Computed values

tetragonal SnCaN2 (space group No. 141) by r²SCAN+rVV10 => formation energy per atom -0.60 eV atom⁻¹